Simulation summary

rev-vdW-DF2 run on reaction Cu(P(CH3)3)* → Cu* + P(CH3)3* on Al-terminated θ-CuAl2(001) precovered with 10.9 Al per nm², lateral cell area: 1.46 nm² finished: stretched Cu-P bond length in the TS geometry (bond breaking) = 2.78 angstrom, transition-state imaginary-mode wavenumber with immobile slab atoms, sign dropped = 89 cm-1, Bader charge on the adsorbate in the transition state (net) = -1.43 e, zero-point energy contribution to the forward activation barrier = -0.03 eV